Crystal	System	Method	Remark	Result
the gas-phase dissociation TaMe4 → TaMe3 + CH3	-	PBE0-D3(BJ)//ωB97X-D3(BJ)	not checked against measurements; a structure keeps a stray imaginary mode; a ground state's spin is unsure	bond dissociation energy at 0 K 3.07 eV
gaseous FeI3	name: iron triiodide	r²SCAN-D4//ωB97X-D3(BJ)	not checked against measurements; probably a little low, as the bonds to iodine come out too short	vertical electron affinity 3.43 eV; anion vertical detachment energy 3.68 eV